Computed values

compound, space group, system, theory, remark, result, measured
Cd₂HgTe₃, P3m1, shear strain of +0.75% between the [1-100] and [11-20] directions, PBEsol, -, E(ε) − E(0) 0.047 meV per atom; τ 0.085 GPa, -
TiCl4, P2/c, -, GLLB-SC, doubtful, me* 4.37 mₑ, -
IrPt₂NiAl₄, Pmm2, -, LDA, doubtful: it includes the strain energy of another functional's geometry, formation energy from the elements -0.89 eV per atom, -
rock-salt HfN, -, -, PBE, -, DOS near EF (about ±0.2 eV) 0.298 states/eV per atom; Fermi velocity averaged over the Fermi surface 11.15 10⁵ m/s; isotropic shear modulus μ (Hill approximation) 155.6 GPa; polycrystalline Young's modulus (Hill) 392.1 GPa; elastic tensor component C11 599.3 GPa; elastic tensor component C12 109.2 GPa, "shear modulus = 141 GPa (isotropic average), Young's modulus = 420 GPa (ceramic, 298 K, stoichiometric, porosity unknown), C11 = 679 GPa (rock salt), C12 = 119 GPa (rock salt)"
Ag₃Cu₃Sn₂, Pmm2, -, PET-OMAD-S (machine-learned potential), -, isotropic shear modulus μ (Hill approximation) 34.96 GPa; polycrystalline Young's modulus (Hill) 94.11 GPa, -
YTaO₄, Cmc2₁, pressure: 10 GPa, r2SCAN, -, calculated band gap Eg 4.18 eV, YTaO4 (phase not stated) at ambient pressure: optical gap = 5.2 eV (luminescence excitation spectrum)
In₅AlN₆, R3, -, PET-OMAD-S (machine-learned potential), -, V/N 14.5 Å3/atom, -
NiAs-type CoAs, -, -, PBEsol, -, DOS near EF (about ±0.2 eV) 0.624 states/eV per atom; Fermi velocity averaged over the Fermi surface 4.879 10⁵ m/s, -